Computed values

formula; space group; method; result
GaAl3N4; Cm; DFT (r2SCAN); "electron effective mass mn* (density of states) 0.29 m0; CB effective density of states at 300 K 3.8e+18 cm⁻³; energy distance from the lowest conduction band to the next 1.32 eV; effective mass of a hole (m*h) 1.3 m0; valence-band density-of-states effective mass 2.0 m0; effective valence band density of states (300 K) 6.8e+19 cm⁻³"
C11H16N6O6; P-1; r2SCAN+rVV10; "hole eff. mass (3° from a) 6.6 m0; effective mass of holes at 4° to the b-axis 16 m0"
LiPuH2Cl8; P-1; r2SCAN+rVV10; magnetic moment 0.00 Bohr magnetons per atom
RbCN3O6; P2_1/c; DFT (r2SCAN); theoretical minimum direct band gap 2.59 eV
BaPtCuAl; R3m; DFT (r2SCAN); worst-axis ρ0λ 33.7 ×10⁻¹⁶ Ω m²
PdVS2; R3m; DFT (r2SCAN); "ε″ (interband, 0.5 eV) 1.1; ε″ (interband, 0.75 eV) 8.1; ε″ (interband, 1 eV) 12; ε″ (interband, 1.25 eV) 20; ε″ (interband, 1.5 eV) 22; ε″ (interband, 2 eV) 13"
Cs2HgI2F2; I4/mmm; r2SCAN+rVV10; E_form -1.83 eV per atom
YRu2Si2; I4/mmm; DFT (r2SCAN); "yttrium 4d occupation number per atom 1.9; occupied Y 4d band centre relative to EF -2.73 eV; ruthenium 4d occupation number per atom 7.6; occupied Ru 4d band centre relative to EF -2.48 eV; silicon 3p occupation number per atom 2.8; occupied Si 3p band centre relative to EF -3.56 eV"
W3MoTe2Se2S4; P3m1; r2SCAN+rVV10; "onset of interband transitions 1.00 eV; solar absorptance αs (opaque) 61 %; visible light transmittance of a 10 nm film 34 %; hyperbolic spectral bandwidth Δ(ħω) 0.00 eV; avg. Im ε_inter for λ from 800 to 2500 nm 1.3"
Zr4BS3; Cmmm; DFT (r2SCAN); DOS(EF) 0.38 per eV per atom
BiScO3; C2/c; DFT (r2SCAN); VB1–VB2 splitting 0.01 eV
SrIrZnGa2; P4/mmm; DFT (r2SCAN); "modulus of rigidity (G) 31.3 GPa; Young's modulus (Y) 83.7 GPa; transverse contraction ratio 0.34; density ρ 7.27 g/cm³; bulk modulus 84.9 GPa; elastic anisotropy (universal index) 9.9"
BaIn3Bi3; R-3; r2SCAN+rVV10; E_form -0.33 eV per atom
PbMgHgF6; P-31c; r2SCAN with spin–orbit coupling; r2SCAN band gap with spin-orbit coupling 3.23 eV
Sr2MgRh4As3; P-4m2; DFT (r2SCAN); worst-axis ρ0λ 21.0 ×10⁻¹⁶ Ω m²
LaIr4Ga6; P-6m2; DFT (r2SCAN); "⟨V_Bader⟩(La) 20.5 Å^3; ⟨V_Bader⟩(Ir) 21.6 Å^3; ⟨V_Bader⟩(Ga) 12.9 Å^3"